According to r2SCAN, Zr at the (10-11)[1-210] symmetric tilt grain boundary in hcp Ru (one solute atom per 0.66 nm²) (remark: not checked against measurements) has a surface segregation energy from a substitutional site in bulk Ru, solute left at its as-cleaved site (negative if bound) of -1.20 eV.